{"formula": "a free-standing (011) film of 4 cation layers cut from polar orthorhombic (Pca21) HfO2", "case": "polar axis c, 1×2 cell, with 1 × (O²⁻ added on the positive face and O²⁻ taken off on the negative face) per 74 Å² cell, faces named by its polarization as cut", "xc": "HSE06 on r2SCAN+rVV10 geometries", "remark": "not checked against measurements", "energy of the crystal that it was cut from relative to the bulk monoclinic (P21/c) phase [meV per cation]": 72.4}